Simulation summary

WRuSiGe3 (space group Cm) was studied in DFT (r2SCAN), where its mean distance from the Ru site to its 10 nearest neighbours equals 2.662 Å.